Simulation summary

At the transition-state theory on HSE06-D3(BJ)//r²SCAN+rVV10 with a ωB97M-V cluster correction level, the reaction O-H* + MoO2Cl2 → O-MoO2Cl* + HCl (first ligand exchange) on Si(111), with one OH on each top Si atom (1.15 nm² cell) (remark: r2SCAN+rVV10 missed its lab check on barriers) shows a log10 of the rate in s⁻¹ per unoccupied site for gas-phase reactant at 1 Torr crossing the barrier at 200 °C of 1.5, a log10 of the rate in s⁻¹ per unoccupied site for gas-phase reactant at 1 Torr crossing the barrier at 300 °C of 1.2, a log10 of the rate in s⁻¹ per unoccupied site for gas-phase reactant at 1 Torr crossing the barrier at 400 °C of 1.1, a log10[k(100 °C)/s⁻¹], starting from the adsorbed state of 1.7, a log10[k(200 °C)/s⁻¹], starting from the adsorbed state of 4.1 and a log10[k(300 °C)/s⁻¹], starting from the adsorbed state of 5.6.
At the transition-state theory on RPBE//r²SCAN+rVV10 level, the ligand transfer F* + GeCl4 → Cl* + GeFCl3, which hands Cl to a top Si atom (originally bonded to 3 O and 1 F) on low-cristobalite SiO2(101) with 4.9 F per nm² (1.63 nm² cell) (remark: r2SCAN+rVV10 missed its lab check on barriers) shows a base-10 logarithm of the forward rate per unoccupied site in s⁻¹, from the gas at 1 Torr, 150 °C of -32.3, a base-10 logarithm of the forward rate per unoccupied site in s⁻¹, from the gas at 1 Torr, 250 °C of -26.0 and a base-10 logarithm of the forward rate per unoccupied site in s⁻¹, from the gas at 1 Torr, 350 °C of -21.6.